At the r2SCAN+rVV10 level, the (010) facet of orthorhombic Cs2 In1 Pt2 (space group Ibam) shows a surface energy of 0.3 J/m².
According to r2SCAN+U, the (10-10) facet of rhombohedral Al8 La1 O24 Sr3 Th4 (space group R32) has a surface energy of 1.3 J/m².
At the r2SCAN+rVV10 level, the (0001) facet of rhombohedral aluminium sulphide (space group R32) shows a surface energy of 0.1 J/m².
At the r2SCAN+rVV10 level, the (010) facet of orthorhombic Cl1 Cr1 I1 (space group Pmmn) shows a surface energy of 0.2 J/m².